Calculated properties

Task: estimate the r2SCAN+rVV10 result for SeO2 (space group P6_3/m).
Answer: magnetization M 0.0 μB per atom

Q: What does r2SCAN+U give for TlCuVO4 (space group Pna2_1)?
A: The magnetization M is 0.0 μB per atom.

Task: estimate the r2SCAN result for Sc3BN (space group P3m1).
Answer: magnetization M 0.0 μB per atom

Task: estimate the PBEsol result for rutile HfO2 (space group P42/mnm).
Answer: magnetization M 0.0 μB per atom

Q: What does r2SCAN give for Sc3C4 (space group Cmcm)?
A: The magnetization M is 0.0 μB per atom.

Task: estimate the r2SCAN result for BaMgSiS4 (space group Ama2).
Answer: magnetization M 0.0 μB per atom

Q: What does r2SCAN give for SrLaRu2O6 (space group Pmn2_1)?
A: The magnetization M is 0.3 μB per atom.

Task: estimate the r2SCAN+rVV10 result for BaSrBiI (space group R3m).
Answer: magnetization M 0.0 μB per atom

Task: estimate the r2SCAN+rVV10 result for CaGe4Se5 (space group P1).
Answer: magnetization M 0.0 μB per atom

Task: estimate the r2SCAN+U result for Bi2FeScO6 (space group P2_1).
Answer: magnetization M 0.0 μB per atom

Task: estimate the r2SCAN+U result for trirutile Cr2WO6.
Answer: magnetization M 0.0 μB per atom

Q: What does r2SCAN give for BF3 (space group Pm-3m)?
A: The magnetization M is 0.0 μB per atom.

Task: estimate the r2SCAN+U result for CsCuVO4 (space group Pna2_1).
Answer: magnetization M 0.0 μB per atom

Task: estimate the r2SCAN+rVV10 result for BiIrSe2 (space group R-3m).
Answer: magnetization M 0.0 μB per atom

Task: estimate the r2SCAN result for SnVO2 (space group R-3m) (remark: the magnetic order is undecided).
Answer: magnetization M 0.0 μB per atom

Task: estimate the HSEsol result for WO3 (space group Aea2).
Answer: magnetization M 0.0 μB per atom

Task: estimate the r2SCAN result for Zn2Be7S8 (space group P-4m2).
Answer: magnetization M 0.0 μB per atom

Q: What does r2SCAN give for HfMoC2 (space group R-3m)?
A: The magnetization M is 0.0 μB per atom.

Q: What does r2SCAN give for VMo8Fe (space group R3m)?
A: The magnetization M is 0.2 μB per atom.

Q: What does r2SCAN give for Na9Be3B10O21(BO3) (space group R3)?
A: The magnetization M is 0.0 μB per atom.

Task: estimate the r2SCAN result for CaDyNi3P3O (space group P4/nmm) (remark: 4f moments left out).
Answer: magnetization M 0.0 μB per atom

Q: What does PBEsol give for Ca2YC6 (space group I4/mmm)?
A: The magnetization M is 0.0 μB per atom.

Q: What does r2SCAN give for MgSi2O5 (space group Cmme)?
A: The magnetization M is 0.0 μB per atom.

Task: estimate the r2SCAN result for Mg11N (space group P-3m1).
Answer: magnetization M 0.0 μB per atom